Calculated properties

## Mg2 Se3 Te1 Zn2 [C2, #5]
HSEsol results
total magnetic moment per atom: 0.00 μB per atom

## Fe2 In1 Sc6 [Immm, #71]
r2SCAN results
total magnetic moment per atom: 0.15 μB per atom